At the DFT-r2SCAN level, SrCu$_{2}$In$_{2}$ [No. 12] shows a magnetization M of 0.0 Bohr magnetons per atom.
According to r²SCAN+rVV10, the (001) surface of AgCdInS3 [Cm] has a specific surface energy of 0.6 J/m².
At the r²SCAN+rVV10 level, SrInI$_{3}$ [No. 63] shows a weight loss as iodine in the first decomposition step of 21.8 %.
According to r²SCAN+U, CaLaFeTaO$_{6}$ [No. 7] has a G of 60 GPa and a Young modulus of 160 GPa.
According to DFT-r2SCAN, CdAl$_{4}$P$_{4}$Se [No. 160] has a formation energy from the elements of -0.7 eV per atom.
At the r²SCAN, quasi-harmonic to first order level, gamma-MoC shows a thermal expansion coefficient along the c axis at 300 K calculated with r2SCAN of 3.7 ppm/K. In experiments on MoC (hexagonal), the linear thermal expansion coefficient is 5.76 10⁻⁶/K.
According to DFT-r2SCAN, a (001)-oriented surface of Ra$_{3}$Ga$_{2}$O$_{5}$F$_{2}$ [No. 139] has an ionization potential (IP) of 3.6 eV.
At the DFT-r2SCAN level, the (103) surface of WSi [P4/nmm] shows a work function of 4.5 eV.
At the DFT-HSE06 level, Ca$_{3}$Co$_{2}$O$_{7}$ [No. 36] shows a computed minimum vertical gap between the valence and conduction bands of 1.69 eV.
According to DFT-PBEsol, a (210)-oriented surface of CsCl-type TbZn has a work function of 3.3 eV.
At the DFT-HSE06 level, Cd$_{2}$TiO$_{4}$ [No. 227] shows a computed minimum vertical gap between the valence and conduction bands of 3.93 eV.
At the r²SCAN+U level, SrPbMnS4 [Fdd2] shows a mass density of 4.33 g/cm^3 and a formation energy with respect to competing phases of 139 meV/atom.
According to r²SCAN+rVV10, ScIn$_{3}$S$_{6}$ [No. 141] has a G of 23 GPa and a Young modulus of 61 GPa.
At the PBEsol+U+V (U and V by linear response) level, CrTi$_{2}$O$_{5}$ [No. 2] (element: Ti) shows a largest atomic magnetic moment from PBEsol+U+V of 2.49 μB.
At the DFT-r2SCAN level, Hf$_{4}$NbSn$_{3}$ [No. 162] shows a bulk modulus B of 130 GPa.
At the DFT-r2SCAN level, Ti$_{3}$W [No. 11] shows a magnetization M of 0.0 Bohr magnetons per atom.